Simulation summary

Crystal; Space group; System; Method; Remark; Result
3C-SiC; F-43m; Zn on Si's site, in its lowest form at each charge; HSE06; not checked against measurements; "transition level above the valence band top at a hydrostatic volume change of -1.5% (0/-1) 0.819 eV; transition level above the valence band top at a hydrostatic volume change of +1.5% (0/-1) 0.801 eV; transition level above the valence band top at -2% biaxial strain in the (001) plane in the most favourable orientation (0/-1) 0.802 eV; transition level above the valence band top at +2% biaxial strain in the (001) plane in the most favourable orientation (0/-1) 0.706 eV; transition level above the valence band top at -1% strain under uniaxial stress along [110] in the most favourable orientation (0/-1) 0.747 eV"
gallium nitride (GaN); -; point defect Ga_i, in its lowest form at each charge; HSE06; not checked against measurements; "transition level above the valence band top at a hydrostatic volume change of -1.5% (+3/+2) 1.984 eV; transition level above the valence band top at a hydrostatic volume change of +1.5% (+3/+2) 1.875 eV; transition level above the valence band top at +2% biaxial strain in the (001) plane (+3/+2) 1.898 eV; transition level above the valence band top at -1% strain under uniaxial stress along [100] in the most favourable orientation (+3/+2) 1.870 eV; transition level above the valence band top at +1% strain under uniaxial stress along [100] in the most favourable orientation (+3/+2) 1.914 eV"
monoclinic hafnia; P2_1/c, #14; point defect Co_i, in its lowest form at each charge; HSE06; "the supercell may bias an open shell's anisotropy; not checked against measurements"; "transition level above the valence band top at a hydrostatic volume change of -1.5% (+3/+2) 1.022 eV; transition level above the valence band top at a hydrostatic volume change of +1.5% (+3/+2) 1.092 eV; transition level above the valence band top at -2% biaxial strain in the (001) plane (+3/+2) 1.096 eV; transition level above the valence band top at +2% biaxial strain in the (001) plane (+3/+2) 1.088 eV; transition level above the valence band top at -1% strain under uniaxial stress along [100] (+3/+2) 1.071 eV; transition level above the valence band top at +1% strain under uniaxial stress along [100] (+3/+2) 1.028 eV"